DFT results

formula, space group, system, measured, method, remark, result
Ga₆Co₆Mg, "P6/mmm, hexagonal", -, -, MACE-MPA-0 (machine-learned potential), -, mean atomic volume 13.2 Å³ per atom
RbS2VO7, P1, -, -, PBE+U, -, ΔH_f -2.12 eV atom⁻¹
ZrTiO4, P-4m2, at 3 GPa, -, DFT (PBEsol), -, softest optical mode frequency at q = 0 (negative if unstable) -141.5 cm^-1
MnFe2NiB2, Fmm2, -, -, DFT (LDA), -, electronic density of states near the Fermi level (within about 0.2 eV) 0.586 states/eV per atom; spin polarization near the Fermi level 7.82 %; largest local spin magnetic moment μ_spin 2.288 μ_B
ordered PbZr₀.₅Hf₀.₅O₃, "I4mm, tetragonal", -, -, MACE-MPA-0 (machine-learned potential), -, softest optical mode frequency at q = 0 (negative if unstable) -65.70 cm^-1
Ni₃Co₃Mg₂C₂, "P4̄m2, tetragonal", +1.5% biaxial strain in the (001) plane, -, DFT (LDA), -, mean atomic volume 10.5 Å³ per atom
NiSi₂, "Fm3̄m, cubic", +5.4% shear strain between [001] and [110], -, DFT (r2SCAN), -, electronic density of states near the Fermi level (within about 0.2 eV) 0.283 states/eV per atom; average band velocity magnitude at E_F 6.362 10⁵ m/s; total energy per atom referenced to zero strain 11.52 meV atom⁻¹; shear stress component 4.967 GPa
ZnCuS₂, "P3m1, trigonal", -, -, DFT (PBE), -, electronic density of states near the Fermi level (within about 0.2 eV) 0.504 states/eV per atom; average band velocity magnitude at E_F 3.681 10⁵ m/s; Hill shear modulus 22.40 GPa; modulus of elasticity (Hill average) 60.71 GPa; elastic tensor component C11 101.4 GPa; elastic tensor component C12 57.54 GPa
cubic Ti₂C, -, -0.8% biaxial strain in the (110) plane, -, DFT (PBEsol), -, electronic density of states near the Fermi level (within about 0.4 eV) 0.525 states/eV per atom; total energy per atom referenced to zero strain 1.770 meV atom⁻¹; ⟨σ_∥⟩ (tension positive) -2.578 GPa
Sn₂LaKO₆, "P4/mmm, tetragonal", -, -, DFT (LDA), doubtful: it includes the strain energy of another functional's geometry, ΔH_f -2.48 eV atom⁻¹
Al₂Zn₂O₅, "P6₃/mmc, hexagonal", -, -, DFT (PBE), -, mean atomic volume 10.6 Å³ per atom
Ga4Cl7, R-3m, at 4 GPa, -, DFT (r2SCAN), -, conduction-band effective mass 0.58 mₑ
rock-salt RbCl, Fm-3m, -, "band gap = 8.2 eV (rocksalt, 80 K, direct, Γ15(3/2)-Γ1 interband threshold, optical absorption)", DFT (PBEsol), -, theoretical E_g 4.89 eV
SnGe3S4, Pm, -, -, DFT (LDA), -, reciprocal of the direction-averaged inverse hole effective mass 0.432 mₑ
TaCo₃Li₂O₈, "R3̄m, rhombohedral", -, -, DFT (PBEsol), -, ρ_calc 6.225 g/cm³; average nearest-neighbor distance 1.907 Å; a-axis lattice constant 5.770 Å; length of lattice vector c 13.87 Å; average of the 6 shortest interatomic distances from the Ta site 1.995 Å
Zr₂NbHfO₈, "I4̄2m, tetragonal", -, -, DFT (PBEsol), -, mean atomic volume 10.9 Å³ per atom